[r2SCAN ΔSCF on r2SCAN+rVV10 geometries] clean In2O3(111) (bixbyite, space group Ia-3), surface In atom (bonded to 5 O, and to Cl of the adsorbate; 1.0 Å below the adsorbate-free surface's top heavy atom; one of 2 alike) beside reacted TaCl5 (split into Cl4Ta (on In and O) and Cl (on In)), at a coverage of 0.56/nm² (remark: its lab check passed, but had no case like this; other products may be lower): ΔE_B(In 3d5/2) relative to the substrate line = 0.10 eV, In 3d5/2 core-level shift excluding final-state screening, relative to the same line of the substrate = 0.04 eV, ΔBE_final(In 3d5/2) vs. substrate peak = 0.06 eV